| Formula | Symmetry | Method | Result |
|---|---|---|---|
| Li2MnSn3O8 | R-3m | r2SCAN+U | electrons per atom (filled shells, Mn 3d) 5.2; band centre from the valence band top (filled shells, Mn 3d) -2.34 eV; electrons per atom (filled shells, Sn 5s) 0.7; band centre from the valence band top (filled shells, Sn 5s) -7.67 eV; electrons per atom (filled shells, Sn 5p) 0.9; band centre from the valence band top (filled shells, Sn 5p) -5.23 eV |
| Co2 Mn1 Sc2 | Immm | r2SCAN meta-GGA | electrons per atom (filled shells, Sc 3d) 1.9; band centre from the Fermi level (filled shells, Sc 3d) -1.85 eV; electrons per atom (filled shells, Mn 3d) 5.7; band centre from the Fermi level (filled shells, Mn 3d) -2.50 eV; electrons per atom (filled shells, Co 3d) 8.0; band centre from the Fermi level (filled shells, Co 3d) -1.80 eV |
| Ga1 Pt1 Ru1 Ti1 | I-4m2 | r2SCAN meta-GGA | electrons per atom (filled shells, Ti 3d) 2.8; band centre from the Fermi level (filled shells, Ti 3d) -2.77 eV; electrons per atom (filled shells, Ru 4d) 7.5; band centre from the Fermi level (filled shells, Ru 4d) -2.41 eV; electrons per atom (filled shells, Pt 5d) 8.9; band centre from the Fermi level (filled shells, Pt 5d) -4.41 eV |
| Au2 Mn1 Zn2 | C2/m | r2SCAN meta-GGA | electrons per atom (filled shells, Mn 3d) 5.6; band centre from the Fermi level (filled shells, Mn 3d) -3.46 eV; electrons per atom (filled shells, Au 5d) 9.7; band centre from the Fermi level (filled shells, Au 5d) -5.27 eV; electrons per atom (filled shells, Zn 3d) 10; band centre from the Fermi level (filled shells, Zn 3d) -7.83 eV |
| Ag2 In2 Li2 Sc1 Y1 | P-4m2 | r2SCAN meta-GGA | electrons per atom (filled shells, In 5s) 1.2; band centre from the Fermi level (filled shells, In 5s) -6.03 eV; electrons per atom (filled shells, In 5p) 3.0; band centre from the Fermi level (filled shells, In 5p) -2.08 eV |
| Br5 La1 Pu1 | P2₁/m | r2SCAN+rVV10 | electrons per atom (filled shells, Br 4p) 5.3; band centre from the valence band top (filled shells, Br 4p) -4.41 eV |
| Br2 Cs2 Hg1 I2 | P2₁/m | r2SCAN+rVV10 | electrons per atom (filled shells, Br 4p) 5.7; band centre from the valence band top (filled shells, Br 4p) -1.10 eV |
| La1 Nb1 Pt2 Sn2 | Pmn2₁ | r2SCAN meta-GGA | electrons per atom (filled shells, La 5d) 2.3; band centre from the valence band top (filled shells, La 5d) -2.33 eV; electrons per atom (filled shells, La 4f) 0.2; band centre from the valence band top (filled shells, La 4f) -2.22 eV; electrons per atom (filled shells, Nb 4d) 4.1; band centre from the valence band top (filled shells, Nb 4d) -2.57 eV |